First-principles data

r2SCAN+rVV10 run on monoclinic Cd2Te3Zn (Cc), (101) slab finished: surface energy = 0.4 J/m2
r2SCAN run on orthorhombic ordered Mg2.5Zn0.5N2 (Pmmn), (021) slab finished: surface energy = 0.9 J/m2